| Crystal | Space group | System | Functional | Remark | Surface energy per unit area [J/m2] |
|---|---|---|---|---|---|
| La4CuZn(110) | No. 123 | film 10.5 angstroms in thickness | r2SCAN meta-GGA | - | 0.78 |
| Fe5Ga(100) | No. 65 | film 3.9 angstroms in thickness | MACE-MPA-0 (machine-learned potential) | - | 2.04 |
| RbLiCl2(100) | No. 63 | film 8.2 angstroms in thickness | DFT (PBEsol) | - | 0.21 |
| Co2Ag(10-10) | No. 164 | film 4.5 angstroms in thickness | EAM (force field) | - | 1.40 |
| BeZn2SeTe2(11-20) | No. 156 | film 10.2 angstroms in thickness | DFT (PBEsol) | - | 0.35 |
| Ti4C2GeSn(11-20) | No. 187 | film 4.7 angstroms in thickness | DFT (PBEsol) | - | 2.40 |
| HfTi3Mn2(110) | No. 123 | film 8.5 angstroms in thickness | HISS | doubtful: it includes the strain energy of another functional's geometry | 2.49 |
| Sr2NiCu(11-20) | No. 160 | film 4.2 angstroms in thickness | r2SCAN meta-GGA | - | 0.71 |